DFT results

rhombohedral AlF3, (10-10) surface plane, F termination above AlF, from the bulk band edges by HSE06 hybrid DFT -> EA 2.6 eV
BaGe2F6 (space group C2/c), (110) surface, ending in half a plane of F over GeF, from the bulk band edges by r2SCAN meta-GGA -> EA 1.6 eV
C5H6O6U (space group P2_1/c, #14), (10-1) surface plane, a half-occupied layer of O termination above H (out of HCO2), O (out of UH2C3O2), a half-occupied layer of H, UH2C3O (out of UH2C3O2), CO, CO2 (out of HCO2), H, a half-occupied layer of O and H, from the bulk band edges by HSE06 hybrid DFT -> EA 4.0 eV
LaFe3(BO3)4 (space group R32), (11-23) surface, ending in 3 O over B, from the bulk band edges by HSE06 hybrid DFT -> EA 3.8 eV
β-Ni2P2O7, (110) surface plane, 2 O termination above Ni, from the bulk band edges by r²SCAN+U -> EA 3.8 eV
barium aluminum phosphide (Ba3Al3P5) (space group R-3c, #167), (0001) surface plane, 3 Ba termination above 3 P, from the bulk band edges by r²SCAN+rVV10 -> EA 1.4 eV
YAgZrS4 (space group Imma), (001) surface, ending in Ag over 2 S, from the bulk band edges by r2SCAN meta-GGA -> EA 4.5 eV
barium titanium sulfide (Ba3TiS5) (space group I4/mcm, #140), (110) surface plane, Ba2S2 termination above Ba, from the bulk band edges by r²SCAN+rVV10 -> EA 3.1 eV
gold rhodium sulfide (AuRhS2) (space group R-3m, #166), (01-12) surface plane, S termination above AuRh, from the bulk band edges by r2SCAN meta-GGA -> EA 4.9 eV
strontium thulium tantalum oxide (Sr2TmTaO6) (space group P2_1/c, #14), (001) surface plane, 2 O termination above TmTa, from the bulk band edges by HSE06 hybrid DFT (remark: 4f levels left out) -> EA 1.2 eV
Cd2OS (space group Cm), (30-1) surface, ending in CdOS (out of CdO2S2) over Cd, from the bulk band edges by r2SCAN meta-GGA -> EA 5.7 eV
skutterudite Co2Ge3S3 (space group R-3, #148), (11-20) surface plane, S termination above Ge, from the bulk band edges by r2SCAN meta-GGA -> EA 4.1 eV
Rb3MnH5 (space group I4/mcm), (110) surface, ending in half a plane of Rb2H2 over Rb, from the bulk band edges by HSE06 hybrid DFT -> EA 0.4 eV
MgZnO2 (space group R-3m), (10-14) surface, ending in MgZnO2 over MgZnO2, from the bulk band edges by r2SCAN meta-GGA -> EA 2.0 eV
AgInSeS (space group Cc), (110) surface, ending in Ag over Se, from the bulk band edges by HSE06 hybrid DFT -> EA 4.9 eV
LaMgB3O7 (space group Cmme), (221) surface, ending in half a plane of O over B, from the bulk band edges by r2SCAN meta-GGA -> EA 2.4 eV
SiC (space group P6_3mc, #186), (10-10) surface plane, SiC (out of Si5C5) termination above Si4C4 (out of Si5C5) and Si6C6, from the bulk band edges by r2SCAN meta-GGA -> EA 3.5 eV; vs lab value: SiC (4H, P63mc): electron affinity 3.8 eV (approximate value)
magnesium zinc oxide (Mg3ZnO4) (space group Cm, #8), (010) surface plane, Mg3ZnO4 termination above Mg3ZnO4, from the bulk band edges by r2SCAN meta-GGA -> EA 2.6 eV
TiP2O6F2 (space group P-3m1), (0001) surface, ending in F over P, from the bulk band edges by r²SCAN+rVV10 -> EA 5.4 eV
Ba5Se4S (space group Immm, #71), (001) surface plane, a half-occupied layer of BaSe termination above BaSe, BaSe and BaSe, from the bulk band edges by r²SCAN+rVV10 -> EA 2.3 eV
TeSe2 (space group C2/m, #12), (111) surface plane, TeSe2 termination above TeSe2, from the bulk band edges by HSE06 hybrid DFT -> EA 4.0 eV
dittmarite-type KNiPO4·H2O, (110) surface plane, H (out of KH) termination above O, H, O, K (out of KH) and Ni, from the bulk band edges by r²SCAN+U -> EA 1.8 eV
GaAl4Sb5 (space group Imm2), (010) surface, ending in AlSb over AlSb and GaSb, from the bulk band edges by HSE06 hybrid DFT -> EA 3.5 eV
KPrS2O8 (space group P-1, #2), (011) surface plane, K termination above O, from the bulk band edges by r2SCAN meta-GGA (remark: 4f levels left out) -> EA 0.2 eV
lanthanum molybdenum nitride (LaMoN3) (space group R3c, #161), (11-20) surface plane, a half-occupied layer of N termination above a half-occupied layer of N and N, from the bulk band edges by r2SCAN meta-GGA -> EA 3.9 eV
nickel niobium oxide (NiNb2O6) (space group P4_2/mnm, #136), (100) surface plane, 3 O termination above NiNb2, from the bulk band edges by HSE06 hybrid DFT -> EA 5.3 eV
calcium cobalt iridium oxide (Ca3CoIrO6) (space group R-3c, #167), (11-20) surface plane, 2 Ca termination above 2 O, from the bulk band edges by r2SCAN meta-GGA -> EA 2.6 eV
barium iron tantalum oxide (Ba4FeTaO8) (space group Cmmm, #65), (041) surface plane, BaO termination above a half-occupied layer of Fe and 2 O, from the bulk band edges by HSE06 hybrid DFT -> EA 0.8 eV
CuNiO2 (space group C2/m), (110) surface, ending in O over CuNi, from the bulk band edges by r²SCAN+U -> EA 5.5 eV
C10H8N14Zn (space group P-1, #2), (1-10) surface plane, N termination above a half-occupied layer of H, N (out of CN), CH (out of ZnC2H2N3), N, 2 C (out of C2N), N, N (out of C2N), C, H, ZnCHN3 (out of ZnC2H2N3), H, N, C (out of CN), a half-occupied layer of H, HN4, C, C and CH, from the bulk band edges by r²SCAN+rVV10 -> EA 2.8 eV
MnSnB2O6 (space group R-3, #148), (01-12) surface plane, a half-occupied layer of B2O2 termination above 2 O, from the bulk band edges by r²SCAN+U -> EA 4.0 eV
Sr3Ba3As2P4 (space group P-62m, #189), (10-10) surface plane, Ba termination above 2 P, from the bulk band edges by HSE06 hybrid DFT -> EA 1.7 eV